Computed values

Q: What does RPBE give for a single Sb adatom at an A step (with a square microfacet) of Ir(111)?
A: The E_step − E_terrace (adatom at the lower step edge) is -0.875 eV.